DFT results

| compound | system | functional | remark | result |
|---|---|---|---|---|
| bare TiN(100) surface | reaction [C2H3O2]* + Ru(EtCp)(NC4H4) → EtCp* + [C2H3O2]Ru(NC4H4)* (Ru(EtCp)(NC4H4) = (ethylcyclopentadienyl)(pyrrolyl)ruthenium) at a full inhibitor layer of acetic acid (bound by AcOH → C2H3O2* + ½ H2; 5.6 per nm²), 1.78 nm² cell | rev-vdW-DF2//r2SCAN+rVV10 | not checked against measurements; from a constrained structure, not a true saddle; its electronic state is in doubt | activation barrier (from the adsorbed state) 5.37 eV |
| a-HfO₂ slab with 6.7 surface OH per nm² | reaction OctSH → C8H17S* + H* (by S-H scission; OctSH = 1-octanethiol), 2.39 nm² cell | r2SCAN+rVV10 | this method missed its lab check on barriers; one patch of a glass that a learned potential made | activation barrier (from the adsorbed state) 0.39 eV; transition-state energy (relative to the separated reactants) -1.14 eV |